- wurtzite ZnO (P63mc), Cu on Zn's site next to a vacancy of O, net spin 0 μB at charge +1 and 1 μB at charge 0: DD-r2SCAN (remark: one charge is never the lowest (negative U)) transition level above valence band (+1/0) 2.54 eV, transition level below conduction band (+1/0) 0.81 eV
- hexagonal WC (P-6m2), WC-type crystal, kept under 2 GPa isotropic triaxial tension, [1-100] shear on (0001), cell otherwise free to relax, stress and strain net of the hydrostatic preload: r2SCAN volume change (at 15.5% shear strain) 1.8 %, volume change (at 17.5% shear strain) 2.3 %, volume change (at 21% shear strain) 3.4 %
- the reaction Mo(CH3NCH2)(N(CH3)2)3* → Mo(N(CH3)2)3* + CH3NCH2* on Mo/Si-terminated tetragonal MoSi2(110): harmonic transition-state theory on rev-vdW-DF2 (remark: this method missed its lab check on barriers) log10 of the forward rate constant in s⁻¹ (200 °C) 3.2, log10 of the forward rate constant in s⁻¹ (300 °C) 5.0, log10 of the forward rate constant in s⁻¹ (400 °C) 6.3, log10 of the backward rate constant in s⁻¹ (300 °C, per site at unit coverages) -4.3
- Ge-I, single vacancy adjacent to C at a substitutional site, at the measured lattice, charge -1, spin 1/2, about Cs symmetry, nucleus: Ge with 4 Ge at 2.44 to 2.48 Å, 3.55 Å from the atom with the most spin: r2SCAN on HSE06 geometries (remark: sensitive to the k-mesh) net spin on the atom (in its Voronoi cell) 0.042 electrons
- hydroxylated bixbyite In2O3(111), with 3.4 bridging OH per nm², surface In atom (bonded to 5 O; 1.5 Å below the adsorbate-free surface's top heavy atom) beside the adsorbed product of the step O-InMe2* + H2O → O-InMe(OH)* + CH4 (earlier: InMe3 binds at O-H and loses Me as CH4), coverage 0.56 per nm²: HSE06 ΔSCF on r2SCAN+rVV10 geometries (remark: its lab check passed, but had no case like this; its calibration, in a metal, may not carry over; the product may have lower forms) core-level In 3d5/2 binding energy (from the vacuum level of the adsorbate-free surface, calibrated to one measured line) 448.81 eV
- HfZrO4 (Pc), W replacing Hf adjacent to Ga replacing Hf, polar orthorhombic phase, Hf and Zr in alternate (001) planes, charge -1, spin 1, about C1 symmetry, nucleus: W with 7 O at 1.99 to 2.30 Å, part of the defect and with the most spin: DD-PBE0 on HSE06 geometries net spin on the atom (in its Voronoi cell) 1.493 electrons
- gas-phase protolysis Ti(CH3)(NH2)Cp2 + NH3 → Ti(NH2)2Cp2 + CH4: transition-state theory with Eckart tunneling on ωB97M-V//ωB97X-D3(BJ) (remark: this method missed its lab check on rates) log10 of the rate constant in cm³ molecule⁻¹ s⁻¹ (100 °C, high-pressure limit) -35.8, log10 of the rate constant in cm³ molecule⁻¹ s⁻¹ (200 °C, high-pressure limit) -31.0, log10 of the rate constant in cm³ molecule⁻¹ s⁻¹ (300 °C, high-pressure limit) -27.8, log10 of the rate constant in cm³ molecule⁻¹ s⁻¹ (400 °C, high-pressure limit) -25.6
- InGaZnO4 (space group R3m) doped with 1.4×10²¹ cm⁻³ As on 11.1% of the Ga sites, layered Ga/Zn ordering, periodically repeated neutral impurities of Cs symmetry, r2SCAN lattice of the pure host crystal, spin-orbit coupling not included: TASK on r2SCAN geometries (remark: not checked against measurements; another form is close in energy, and other methods may prefer it) mean energy of the As p level in the conduction band (above the valence band edge) 5.07 eV, bottom of the As p level in the conduction band (above the valence band edge) 4.88 eV, top of the As p level in the conduction band (above the valence band edge) 5.40 eV, filling of the As p level in the conduction band 0.0 %, share on As of the As p level in the conduction band 36 %
- aqueous cleavage of the Sn-O bond of Sn(OH)3-OGa(OH)2(H2O) (a cluster model of an oxide of In, Ga, Zn or Sn, such as IGZO or ITO) by acid hydrolysis with H3O⁺, with 3 extra water molecules treated explicitly, 1 mol L⁻¹ etchant, via hydrolysis: LC-ωPBE-D3(BJ)/SMD//B3LYP-D4 (remark: this method missed its lab check; includes the metal's uptake of water; the metal may hold too few waters; forms with a further bridge, which can be much lower, were left out) Gibbs energy of the reactant complex relative to the separated reactants (25 °C) -69.7 kJ/mol, Gibbs energy of the transition state relative to the separated reactants (Sn-O breaks, 25 °C) -19.0 kJ/mol
- surface reaction N2O_ads → N2_ads + O_ads on Ir(111) with 2.9 × 10¹⁴ cm⁻² of preadsorbed PF3, periodic surface cell of 1.03 square nanometres: harmonic transition-state theory on optB88-vdW//rev-vdW-DF2 (remark: the same calculation in rev-vdW-DF2 missed its lab check on clean surfaces' barriers) log10 of the forward rate constant in s⁻¹ (200 °C) 12.1, log10 of the forward rate constant in s⁻¹ (300 °C) 12.3, log10 of the forward rate constant in s⁻¹ (400 °C) 12.4, log10 of the backward rate constant in s⁻¹ (300 °C, per site at unit coverages) -7.2, log10 of the reaction probability per collision from the gas (300 °C, if the layer doesn't block it) 0.0
- α-cristobalite SiO2(101) with 4.9 single silanols per nm², reaction O-Co(C5H5)* + H2S → O-Co(SH)* + CpH (co-reactant's ligand exchange; following O-H* + CoCp2 → O-Co(C5H5)* + CpH; the grafted Co is bonded to one O and one OH of the surface), 1.63 nm² cell: transition-state theory on r2SCAN+rVV10 (remark: this method missed its lab check on barriers; a higher saddle may lie on the way; a spin crossing wasn't calculated; the products lie above the transition state; the reference surface isn't in its lowest form) log10 of the rate constant of crossing the barrier in s⁻¹ (from the adsorbed state, 100 °C) 4.6, log10 of the rate constant of crossing the barrier in s⁻¹ (from the adsorbed state, 200 °C) 6.3, log10 of the rate constant of crossing the barrier in s⁻¹ (from the adsorbed state, 300 °C) 7.4, log10 of the rate constant of crossing the barrier in s⁻¹ (from the adsorbed state, 400 °C) 8.2
- amorphous gallium zinc oxide with an atomic Ga:Zn ratio of 2:1, Ga atom (bonded to 4 O; 3.52 Å from the defect) at an O vacancy (charge 0; the missing O was bonded to 2 Ga and 2 Zn; nearest metals Zn at 1.6 Å, Zn at 1.6 Å, Ga at 1.9 Å, Ga at 2.5 Å and Ga at 3.5 Å): r2SCAN (remark: such values missed their lab check; a learned potential made the glass; the sign means little, as η is near 1) quadrupole coupling C_Q of ⁷¹Ga 11.7 MHz, field-gradient asymmetry η 0.94